PBEsol on HSE06 geometries predicts that a Cr-for-Ga substitution in cubic gallium arsenide (charge q = -1, electron spin 2, symmetry ≈ Cs) has a total net spin on arsenic atoms of 0.04 electrons, a total net spin on chromium atoms of 3.70 electrons and a total net spin on gallium atoms of 0.26 electrons.